When C(N) in sinoite (Si₂N₂O) (overall spin moment 0 μB when the defect charge is +1, 1 μB when it is 0) is calculated with HSE06 (remark: a lower electronic state was found; such values missed their lab check), the emission width at 0 K (electron capture at charge +1) is 0.59 eV.

When H₃PO₄ attack on a SiF₃-NHCH₃ cluster representing SiCN with Si–N bond rupture in aqueous medium (associative pathway, 3 additional explicit waters, etchant concentration 1 mol/L) is calculated with r2SCAN-D4/SMD//B3LYP-D4 (remark: this method missed its lab check; in ωB97M-V/SMD it lies below a neighboring minimum, so is no barrier from that side), the Gibbs energy of the fourth transition state relative to the separated reactants (H transfer, 25 °C) is -73.5 kJ/mol.